Computed values

CoCu2Mo (P4/mmm), constrained to the MoCoNi2 lattice / PBEsol+DMFT / largest lasting moment of a d shell in the paramagnet 0.455 μB / largest instantaneous moment of a d shell 1.853 μB / mass enhancement of the quasiparticles 1.388
AgFPbTe (P4/nmm) / SevenNet-l3i5 (machine-learned potential) / shear modulus (Hill average) 4.46 GPa / Young's modulus (Hill average) 12.92 GPa / elastic constant C11 65.58 GPa / elastic constant C12 26.14 GPa / elastic constant C13 35.93 GPa / elastic constant C33 54.18 GPa
AgAu3Pd20 (I4/mmm), +0.8% uniaxial strain parallel to [110] / DFT-r2SCAN / lattice constant a 5.576 Å / lattice constant c 23.69 Å / density 12.75 g/cm³ / mean distance to the nearest neighbour 2.756 Å / shortest distance from Ag to its first shell of neighbours 2.788 Å / longest distance from Ag to its first shell of neighbours 2.857 Å
Nb5B6 (Cmmm), +0.5% uniaxial strain along [010] / DFT-r2SCAN / density of states within about 0.4 eV of the Fermi level 0.276 states/eV per atom / energy relative to the unstrained cell 0.405 meV/atom / uniaxial stress, positive in tension 2.440 GPa
Rh12V3Zr (Im-3m) / PET-MAD-S 1.6 (machine-learned potential) / bulk modulus 231 GPa
Br3CsHf (P6_3/mmc), constrained to the CsHfI3 lattice / TASK / density of states within about 0.2 eV of the Fermi level 0.561 states/eV per atom
C2HfIn2V3 (P3m1) / GAM / density of states within about 0.2 eV of the Fermi level 0.699 states/eV per atom
La3N5O2Ta2 (I4/mmm) / MACE-MPA-0 (machine-learned potential) / bulk modulus 182 GPa
A15 V3Sn (Pm-3n), -1.5% biaxial strain in the (111) plane / DFT-HSE06 / density of states within about 0.2 eV of the Fermi level 0.828 states/eV per atom / energy relative to the unstrained cell 1.514 meV/atom / mean in-plane stress, positive in tension -1.749 GPa
Cl6SnZn (R-3), biaxially strained by -1.5% in the (0001) plane / DFT-PBEsol / energy relative to the unstrained cell 1.912 meV/atom / mean in-plane stress, positive in tension -0.770 GPa
ordered Hf0.5Ti0.5ZrO (P1), at a pressure of 6 GPa / PBEsol+DMFT / calculated band gap 0.00 eV
BaAu2 (P6/mmm) / MACE-MPA-0 (machine-learned potential) / elastic constant C44 18.05 GPa / Poisson's ratio (Hill average) 0.335 / longitudinal speed of sound in a polycrystal 2.529 km/s / transverse speed of sound in a polycrystal 1.259 km/s / elastic Debye temperature 136.1 K
Cu3S4Sb (P-43m), -3% (110) biaxial strain, out-of-plane dimension fixed / WC / calculated band gap 0.00 eV; vs experiment: unstrained Cu3S4Sb (famatinite, I-42m): band gap = 0.74 eV (298 K)
YZrTiNi9 (R3m), -2% biaxial strain in the (0001) plane / HISS / calculated band gap 0.00 eV
RbKC2O2 (Cmcm), -1.5% uniaxial strain along [010] / DFT-HSE06 / calculated smallest direct gap 3.470 eV / energy relative to the unstrained cell 1.271 meV/atom / uniaxial stress, positive in tension -1.300 GPa
Ba2FeGe3Ir4 (P-4m2) / LAK / magnetic moment 0.43 μB per atom
C2H8CoN2O4Te2 (P2_1/c), at a pressure of 8 GPa / N12 / largest spin moment on one atom 1.029 μB
ilmenite-type CuVO3 (R-3), +4.5% uniaxial strain along [0001], other dimensions held / BLYP / energy relative to the unstrained cell 8.438 meV/atom / uniaxial stress, positive in tension 6.024 GPa
NiRu3W2 (Cm) / DFT-r2SCAN / shortest distance from Ni to its first shell of neighbours 2.620 Å / longest distance from Ni to its first shell of neighbours 2.804 Å
Ti4GaC2S (P-6m2) / DFT-PBEsol / bulk modulus 167 GPa
CsGeS3 (P-1) / DFT (LDA) / calculated band gap 1.33 eV
ordered GaP0.75As0.25 (I-42m), constrained to the Ga4P3Sb lattice / DFT-HSE06 / onset of strong absorption (10 per μm) 2.954 eV / refractive index at 193 nm 1.923 / extinction coefficient at 193 nm 2.608
Ir2V3Zr3 (Pmm2) / DFT-HSE06 / calculated band gap 0.00 eV
Hf2P4Pd4Ti (Pm), -1.5% uniaxial strain parallel to [001] / DFT-r2SCAN / volume 16.0 Å³ per atom